formula; space group; method; result
scheelite-type ScVO4; I41/a; r2SCAN; highest zone-center phonon frequency of the computed cell 838.6 cm^-1
TaMoSi2As2; P4mm; PET-OMAD-S (machine-learned potential); "G_VRH 85.43 GPa; aggregate Young's modulus Y (VRH) 217.9 GPa; C11 226.7 GPa; C12 129.6 GPa; C13 112.5 GPa; C33 295.6 GPa"